DFT results

compound  space group  method  calculated smallest direct band-gap energy E_g,dir [eV]
Fe₄F₁₁  P1, No. 1  r2SCAN+U  0.60
OsBr₄  Cmmm, No. 65  r²SCAN  0.91